First-principles data

Mn1 O6 Pd1 Pt1 (space group P312) by HSE06 hybrid DFT (remark: doubtful: it includes the strain energy of another functional's geometry) -> E_mix (ref. MnPd2O6 and MnPt2O6, both P-31m) -2.910 meV per atom